RPBE predicts that N at the Σ11 (332)[11̄0] STGB in bcc Mo (Γ = 1/0.93 atoms/nm²) (remark: the same calculation in r2SCAN missed its lab check) has a segregation energy from an interstitial site in bulk Mo (negative if bound) (most stable site) of -2.09 eV.